{"formula": "monoclinic intermetallic Ir4CuAuZn6", "sg": "C2/m, #12", "xc": "DFT-r2SCAN", "mean Au–neighbor distance (14 nearest neighbors) [Å]": 2.791, "mean Cu–neighbor distance (14 nearest neighbors) [Å]": 2.780}
{"formula": "Ta6AgAu3", "sg": "Amm2", "xc": "DFT-r2SCAN", "mean Au–neighbor distance (14 nearest neighbors) [Å]": 3.024}
{"formula": "triclinic intermetallic Nb10PtAu", "sg": "P-1, #2", "xc": "DFT-r2SCAN", "mean Au–neighbor distance (14 nearest neighbors) [Å]": 3.047}